DFT results

| formula | space group | system | method | remark | result |
|---|---|---|---|---|---|
| amorphous mixed oxide of indium, gallium and zinc in the atomic proportions 1:4:1 | - | In atom (neighbours O at 2.08, 2.10, 2.12, 2.18, 2.21 and 2.51 Å; nearest metal Ga at 2.80 Å; 2.24 Å from the defect) at an O vacancy (charge +1; the missing O was bonded to 1 In and 2 Ga; nearest metals Ga at 1.5 Å, Ga at 1.8 Å, In at 2.2 Å, Ga at 3.4 Å and In at 3.4 Å) | LAK on r2SCAN geometries | a learned potential made the glass; this form is never the stable one in HSE06 | N_s↑ − N_s↓ in the atom's PAW sphere -0.002 electrons; α minus β p-electron population in the atom's PAW sphere -0.002 electrons; d-projected spin population within the atomic PAW sphere 0.001 electrons |
| WOF* dissociation to WF* + O* at the (110) surface of tungsten | - | - | harmonic transition-state theory on r2SCAN+rVV10//rev-vdW-DF2 | the same calculation in rev-vdW-DF2 missed its lab check on barriers | log10 of the forward rate coefficient in s⁻¹ at 200 °C 5.1; log10 of the forward rate coefficient in s⁻¹ at 300 °C 6.5; log10 of the forward rate coefficient in s⁻¹ at 400 °C 7.5; common logarithm of the rate constant of the back reaction in s⁻¹ per site, at 300 °C and unit coverages 4.0 |
| native cobalt oxide, modelled as wurtzite CoO(0001) with 5.7 bridging OH/nm² | - | reaction pyridine → C5H4N* + H* (by C-H scission), supercell area of 1.40 nm² | r2SCAN+rVV10 | other bonds change too | product-state length of the newly formed H–O bond 0.97 angstrom; product-state length of the newly formed C–Co bond 1.99 angstrom |
| Ta interstitial in a-Ru37Ta37N26 | - | initial guess: largest voids, structure relaxed, mean across sites | r²SCAN | not checked against measurements; a learned potential made the glass | solution energy with respect to elemental bulk Ta 0.24 eV |
| a-HfO2 with a surface OH coverage of 6.7 per nm² | - | HfCl4 adsorbed on a full inhibitor layer of aniline (bound by aniline + OH* → C6H6N* + H2O; 4.2 per nm²), less one molecule per cell,, supercell area of 1.19 nm² | transition-state theory on HSE06-D3(BJ)//r2SCAN+rVV10 | not checked against measurements; it binds more strongly between the inhibitors; one patch of a glass that a learned potential made; rates may be too high at low temperature; with estimated vibrations | E_a(molecular desorption, 250 °C) in the Arrhenius rate law 0.87 eV; log10(k_des/s⁻¹) for molecular desorption at 150 °C 8.3; log10(k_des/s⁻¹) for molecular desorption at 250 °C 10.2; log10(k_des/s⁻¹) for molecular desorption at 350 °C 11.6 |
| CoSi2 | - | (132) surface, fluorite structure, unreconstructed, terrace ending in a whole Si-Co-Si layer, vicinal to (111), lowest-energy edge termination in PBEsol at midway chemical potentials, whose least coordinated atom is Si with 5 neighbours, with 1 more Si atom per period than the crystal and its terraces would have | GGA-PBEsol | not checked against measurements | surface energy γ (chemical potentials midway between the pure elements' limits) 2.03 J m⁻² |
| single Ti adatom on a free-standing pristine 1T-PtS2 monolayer | - | - | rev-vdW-DF2 on r2SCAN+rVV10 geometries | not checked against measurements; may not be converged; a trap on the path costs more to leave | energy barrier for passing through the monolayer from the landing site 0.40 eV |
| Al4/Ti(0001) | - | lowest-energy flat-lying configuration | GGA-PBEsol | the program warned about an electronic state; the slab's magnetism may be an artefact | min. d(Al–Al), intracluster 2.69 angstrom; minimum distance to surface Ti atoms 2.59 angstrom; Σm_Hirshfeld over the cluster atoms (spin only) 0.0 μ_B; E_adh, frozen free-cluster reference (positive = bound) 10.84 eV |
| Pb2ZrTiO6 | R3m | interstitial Ta | r²SCAN | the spin is unsure; a lower state may be missing; the guest may have taken a host atom's site | unpaired electron count at charge +5 0.0; unpaired electron count at charge +4 1; unpaired electron count at charge +3 0.0 |
| elementary step CH3CH* + O* → CH3C* + OH* on Ru(0001) | - | - | RPBE//rev-vdW-DF2 | not checked against measurements | ΔE of reaction with adsorbates at infinite separation -0.02 eV |
| vacant N site near the boundary between Al2O3 and GaN(0001) | - | GaN side of interface 2, the N-face (000-1) of GaN facing Al2O3, 6.2 Å in, 4 Ga neighbours | r²SCAN | one site in one model; one charge is only metastable; the same calculation in HSE06 missed its lab check | E_t − E_v (+3/+2), GaN -0.15 eV; E_t − E_v (+3/+1), GaN -0.16 eV; E_t − E_v (+2/+1), GaN -0.17 eV; E_t − E_v (0/-1), GaN 2.52 eV |
| bare (110) face of molybdenum | - | reaction EtSH → C2H5S* + H* (by C-H scission; EtSH = ethanethiol), supercell area of 1.12 nm² | rev-vdW-DF2//r2SCAN+rVV10 | r2SCAN+rVV10 missed its lab check on barriers | ΔE‡ (from the adsorbed state) 0.67 eV; transition-state energy relative to the separated reactants -1.06 eV |
| H transfer to the surface (NH2* → NH* + H*) on the Si-terminated (112) slab of tetragonal MoSi2 with a preadsorbed N layer of 9.7 atoms nm⁻² | - | A = 1.24 nm² | RPBE//rev-vdW-DF2 | not checked against measurements; the surface itself rearranges; the layer rearranges into a lower form than its reference; the layer has a lower arrangement that the search missed; may include a further rebuilding of the surface | ΔE of reaction with adsorbates at infinite separation -0.25 eV |
| AlHCl2* dissociation to AlHCl* + Cl* at the (0001) surface of cobalt | - | - | harmonic transition-state theory on optB88-vdW//rev-vdW-DF2 | the same calculation in rev-vdW-DF2 missed its lab check on barriers; a bond is so stretched that an adsorbate may be little more than its pieces; the path may not begin at the reactant's pose | log10 of the forward rate coefficient in s⁻¹ at 200 °C 12.3; log10 of the forward rate coefficient in s⁻¹ at 300 °C 12.3; log10 of the forward rate coefficient in s⁻¹ at 400 °C 12.3 |
| otherwise H-covered (000-1) surface of 4H-SiC | - | reaction SiH2(g) + CH3* → CH2(SiH3)* (insertion in a surface bond) at a surface C atom, co-adsorbed H on an adjacent C, slab supercell with 0.98 nm² surface area per side | ωB97M-V//r2SCAN+rVV10 with a CCSD(T) cluster correction | not checked against measurements; a structure isn't fully relaxed | adsorption energy before reaction, E(adsorbed) − E(separated) -0.34 eV; energy of the product relative to the separated reactants -2.25 eV |
| amorphous mixed oxide of indium, gallium and zinc in the atomic proportions 1:2:1 | - | O atom (bonded to 2 In and 1 Ga at 1.83 to 2.27 Å), defect-free quenched configuration #3 | r2SCAN with semicore states | such values missed their lab check; a learned potential made the glass | ¹⁷O QCC (C_Q) 4.00 MHz |